Calculated properties

- 4H-silicon carbide, tantalum atom occupying a carbon lattice site, 4H phase, Ta displaced from the quasi-cubic C site on relaxation, +2 charge state with 1 unpaired spin, 1×10²⁰ defects per cm³, without phonon-electron scattering: PBEsol (partly with r2SCAN force constants) + T-matrix and Boltzmann transport (remark: the same calculation in r2SCAN missed its lab check on dopants that give free carriers; leaves out scattering by the defect's spin or reorientation; from a small supercell, whose images affect the defect strongly) mean rate of pure mass-difference scattering of phonons by defects at 2 THz 5.0 ns⁻¹, mean rate of pure mass-difference scattering of phonons by defects at 3 THz 69 ns⁻¹, mean rate of pure mass-difference scattering of phonons by defects at 4 THz 760 ns⁻¹, mean rate of pure mass-difference scattering of phonons by defects at 6 THz 120 ns⁻¹, mean rate of pure mass-difference scattering of phonons by defects at 8 THz 60 ns⁻¹, mean rate of pure mass-difference scattering of phonons by defects at 12 THz 86 ns⁻¹
- ZnInGaO4 (R3m), W on Zn's site, ordered model, charge +4, no free-carrier scattering, 1e20 defects/cm³: HSE06 (partly with r2SCAN force constants) + T-matrix and Boltzmann transport (remark: the same calculation in r2SCAN missed its lab check on dopants that give free carriers; the real, disordered material conducts heat much less well) mean rate of pure mass-difference scattering of phonons by defects at 1.5 THz 3.2 ns⁻¹
- wurtzite zinc oxide, gold atom occupying a zinc lattice site, 1×10²⁰ cm⁻³ defects in the +1 charge state, Au displaced from the lattice site on relaxation, without phonon–carrier scattering: PBEsol (partly with r2SCAN force constants) + T-matrix and Boltzmann transport (remark: the same calculation in r2SCAN missed its lab check on dopants that give free carriers; sensitive to a small gap between the defect's levels) mean rate of pure mass-difference scattering of phonons by defects at 1.5 THz 12 ns⁻¹, mean rate of pure mass-difference scattering of phonons by defects at 2 THz 97 ns⁻¹, mean rate of pure mass-difference scattering of phonons by defects at 3 THz 28 ns⁻¹, mean rate of pure mass-difference scattering of phonons by defects at 4 THz 23 ns⁻¹
- β-silicon nitride, iridium atom occupying a silicon lattice site, defect charge +1, concentration 1e20 cm⁻³, carrier-phonon scattering not included: r2SCAN + T-matrix and Boltzmann transport (remark: this method missed its lab check on dopants that give free carriers; this method makes the pure crystal's conductivity far too high) mean rate of pure mass-difference scattering of phonons by defects at 2 THz 7.5 ns⁻¹, mean rate of pure mass-difference scattering of phonons by defects at 3 THz 110 ns⁻¹, mean rate of pure mass-difference scattering of phonons by defects at 4 THz 430 ns⁻¹, mean rate of pure mass-difference scattering of phonons by defects at 6 THz 140 ns⁻¹, mean rate of pure mass-difference scattering of phonons by defects at 8 THz 83 ns⁻¹, mean rate of pure mass-difference scattering of phonons by defects at 12 THz 71 ns⁻¹
- zinc-blende InAs (F-43m), V on In's site, neutral, 2 unpaired electrons, 1e20 defects/cm³: HSE06 (partly with r2SCAN force constants) + T-matrix and Boltzmann transport (remark: the same calculation in r2SCAN missed its lab check; leaves out scattering by the defect's spin or reorientation) mean rate of pure mass-difference scattering of phonons by defects at 0.5 THz 0.017 ns⁻¹, mean rate of pure mass-difference scattering of phonons by defects at 1 THz 0.36 ns⁻¹, mean rate of pure mass-difference scattering of phonons by defects at 1.5 THz 4.1 ns⁻¹, mean rate of pure mass-difference scattering of phonons by defects at 2 THz 25 ns⁻¹
- alpha-alumina, vanadium atom occupying an aluminum lattice site, defect charge +2, concentration 1e20 cm⁻³, carrier-phonon scattering not included: HSE06 (partly with r2SCAN force constants) + T-matrix and Boltzmann transport (remark: the same calculation in r2SCAN missed its lab check on dopants that give free carriers) mean rate of pure mass-difference scattering of phonons by defects at 2 THz 0.063 ns⁻¹, mean rate of pure mass-difference scattering of phonons by defects at 3 THz 0.38 ns⁻¹, mean rate of pure mass-difference scattering of phonons by defects at 4 THz 1.6 ns⁻¹, mean rate of pure mass-difference scattering of phonons by defects at 6 THz 25 ns⁻¹, mean rate of pure mass-difference scattering of phonons by defects at 8 THz 59 ns⁻¹, mean rate of pure mass-difference scattering of phonons by defects at 12 THz 29 ns⁻¹